PET-OMAD-S (machine-learned potential) predicts that ordered V<sub>5</sub>In<sub>0.5</sub>Ga<sub>0.5</sub> (#12) (ε<sub>biax</sub> = +2% in the (100) plane) has a mean atomic volume of 13.9 A^3/atom.
LDA predicts that ScGaN2 (P3m1) (-3% uniaxial strain along [1-100]) has a mean atomic volume of 12.3 A^3/atom.
r²SCAN predicts that Ge2SiC (P3m1) has a mean atomic volume of 16.2 A^3/atom.
r²SCAN gives Cd<sub>5</sub>S<sub>2</sub>Se<sub>2</sub>Te (#160) a mean atomic volume of 28.6 A^3/atom.